CoTiAl6 (space group P-6m2)
functional: r²SCAN
volumetric mass density: 3.582 g/cm³
average nearest-neighbor distance ⟨d_NN⟩: 2.502 Å
a-axis lattice constant: 4.213 Å
unit-cell edge length c: 8.101 Å
⟨d_NN⟩ (Ti site, 11-fold coordination): 2.730 Å

GeSb2Se2Te2 (space group R-3m, #166)
functional: MACE-MPA-0 (machine-learned potential)
formation enthalpy: -0.01 eV atom⁻¹

VNbK2S4 (space group P-6m2, #187)
functional: LDA
c33: 186.3 GPa
c44: 52.40 GPa
Poisson's ratio (Hill): 0.234
v_L (polycrystal): 6.259 km s⁻¹
transverse acoustic velocity v_T in polycrystalline form: 3.689 km s⁻¹
θ_D from elastic constants: 463.4 K

BiScMg (space group P4/nmm, #129)
functional: r²SCAN
volumetric mass density: 6.047 g/cm³
average nearest-neighbor distance ⟨d_NN⟩: 2.988 Å
a-axis lattice constant: 4.590 Å
unit-cell edge length c: 7.252 Å
⟨d_NN⟩ (Sc site, 12-fold coordination): 3.180 Å

MnCuBaTe3 (space group P21/m, #11), same cell size and shape as BaCuMnSe3
functional: SOGGA
mean density of states in a window of roughly ±0.4 eV centred on E_F: 0.619 states/eV per atom
spin polarization ratio near the Fermi energy: -50.83 %
highest spin magnetic moment among all atomic sites: 1.966 μ_B

Ni4VMg3 (space group R-3m, #166), uniaxial [11-20] strain of -1.6%
functional: SevenNet-l3i5 (machine-learned potential)
V/N: 13.5 Å3/atom

HfGeO4 (space group I41/a), +2.4% biaxial strain in the (110) plane, other dimensions held
functional: r²SCAN
calculated smallest direct gap: 4.678 eV

AuPt3 (space group Pm-3m, #221)
functional: GGA-PBEsol
calculated band-gap energy: 0.00 eV

CdIn2HfO6 (space group P-6m2)
functional: SevenNet-0 (machine-learned potential)
remark: without LO-TO splitting
highest-frequency Γ mode without LO–TO splitting: 705 cm^-1

Cu2BaSiSe4 (space group I222, #23), uniaxial [100] strain of -0.8%
functional: HSE
calculated band-gap energy: 1.76 eV
experiment: unstrained Cu2BaSiSe4 (trigonal): band gap = 2.62 eV (single crystal)

LiTiSe2 (space group R-3m)
functional: r²SCAN
mean density of states in a window of roughly ±0.2 eV centred on E_F: 0.344 states/eV per atom
average Fermi velocity: 2.208 10⁵ m/s
spin polarization ratio near the Fermi energy: 93.74 %
highest spin magnetic moment among all atomic sites: 0.877 μ_B

Al4Cu2Ti3 (space group C2/m, #12)
functional: PET-OMAD-S (machine-learned potential)
K_0: 112 GPa